[PET-OMat-S (machine-learned potential)] Co3Pt2Si10 in I4/mmm: isotropic shear modulus μ (Hill approximation) = 48.98 GPa, VRH-averaged elastic modulus E = 132.1 GPa, c11 = 228.2 GPa, c12 = 74.91 GPa, c13 = 123.5 GPa, c33 = 205.4 GPa
[PBEsol] GeSiO4 in #7, +1.5% uniaxial strain along [010]: computed minimum direct energy gap = 4.268 eV
[r2SCAN] SnTi3CGe3 in #8: mass per unit volume = 6.133 g/cm^3, mean nearest-neighbour (NN) spacing = 2.272 Å, lattice parameter a = 5.546 Å, b lattice parameter = 10.61 Å, cell parameter along the c axis = 5.230 Å, conventional unit cell angle β = 119.9 deg
[MACE-MPA-0 (machine-learned potential)] Fe2RuPd in #123 (remark: not the ground state): isotropic shear modulus μ (Hill approximation) = 79.08 GPa, VRH-averaged elastic modulus E = 202.7 GPa, c11 = 276.6 GPa, c12 = 39.20 GPa, c13 = 131.2 GPa, c33 = 249.0 GPa
[r2SCAN+D3(BJ)] In2PAs in #115: cell volume per atom = 27 A^3/atom
[TPSS] anosovite-type tantalum(V) nitride, -3.6% biaxial strain in the (001) plane: effective mass of electrons = 0.35 mₑ
[r2SCAN] LaIrGe in #109: cell volume per atom = 23 A^3/atom
[PBE+U] hafnium silicate in #5: computed energy band gap = 5.1 eV [measured: HfSiO4 (amorphous): band gap = 6.0 eV]
[LDA] Ni2H in #166, +0.5% uniaxial strain along [0001]: magnetic moment = 0.1 Bohr magnetons per atom
[vdW-DF-cx] Rb2PNO6 in Pm: effective mass of electrons = 1.24 mₑ
[LDA] antimony trisulfide in #164: c33 = 49.31 GPa, c44 = 11.36 GPa, Hill-averaged Poisson ratio = 0.300
[optB86b-vdW] pyrite-type PdS2 in Pa-3 (remark: doubtful: it includes the strain energy of another functional's geometry): E_f = -0.4 eV per atom [measured: PdS2 (Pbca): formation enthalpy = -81.2 kJ/mol (298 K)]